Calculated properties

In the lab, Ga2O3 (C2/m) shows a density of 5.88 g/cm³ (β, X-ray density) and a cohesive energy of 4.9031 eV per atom (β, monoclinic, 0 K). At the r2SCAN+rVV10 level, β-gallium oxide shows a density of 5.98 g/cm³, a decomposition energy (negative if stable) of -358 meV/atom and a cohesive energy of 5.07 eV/atom.

As measured, Hf3Si2 (P4/mbm) has a density of 10.92 g/cm³ (U3Si2 type). According to r2SCAN+rVV10, Hf3Si2 (P4/mbm) has a density of 11.04 g/cm³, a decomposition energy (negative if stable) of -22 meV/atom, a cohesive energy of 6.80 eV/atom and a N(E_F) of 0.64 per eV per atom.

At the DFT (r2SCAN) level, Sc2AuZn16 (R3m) shows a density of 7.74 g/cm³, a decomposition energy (negative if stable) of 2 meV/atom, a cohesive energy of 2.08 eV/atom and a N(E_F) of 0.28 per eV per atom.

According to DFT (r2SCAN), Ir2Ta2Ca (I4/mmm) has a density of 12.70 g/cm³, a decomposition energy (negative if stable) of -16 meV/atom, a cohesive energy of 7.05 eV/atom and a N(E_F) of 0.54 per eV per atom.

According to DFT (r2SCAN), Sn2CuZr (P4/nmm) has a density of 8.11 g/cm³, a decomposition energy (negative if stable) of -5 meV/atom, a cohesive energy of 4.33 eV/atom and a N(E_F) of 0.48 per eV per atom.

At the DFT (r2SCAN) level, TaZr2Te6 (C2/m) shows a density of 6.71 g/cm³, a decomposition energy (negative if stable) of 29 meV/atom, a cohesive energy of 4.48 eV/atom and a N(E_F) of 0.40 per eV per atom.

According to DFT (r2SCAN), Al3Co4Ta (I4/mmm) has a density of 8.47 g/cm³, a decomposition energy (negative if stable) of 26 meV/atom, a cohesive energy of 5.20 eV/atom and a N(E_F) of 0.25 per eV per atom.

According to DFT (r2SCAN), TiZr15Lu16O56 (Cm) has a density of 6.16 g/cm³, a decomposition energy (negative if stable) of 127 meV/atom and a cohesive energy of 7.29 eV/atom.

At the DFT (r2SCAN) level, Mg16O17 (Pmmm) (no spin) shows a density of 3.53 g/cm³ and a cohesive energy of 5.09 eV/atom.

At the r2SCAN+D4 level, Nb4Bi5AgO18 (Cm) shows a density of 8.00 g/cm³ and a decomposition energy (negative if stable) of 6 meV/atom.

In the lab, Ba3Mn2O8 (R-3m) shows a density of 5.25 g/cm³. At the r2SCAN+U level, Ba3Mn2O8 (barium manganate(V)) (R-3m) shows a density of 5.33 g/cm³ and a decomposition energy (negative if stable) of 1 meV/atom.

According to DFT (r2SCAN), TaOs (Pm-3m) has a density of 19.35 g/cm³, a cohesive energy of 8.29 eV/atom and a N(E_F) of 1.106 per eV per atom.